GaAl3La4O12 [R-3, rhombohedral] / PBE+D3 (remark: doubtful: it includes the strain energy of another functional's geometry) / energy of mixing from LaGaO3 and LaAlO3 in the R-3c structure 5.107 meV/atom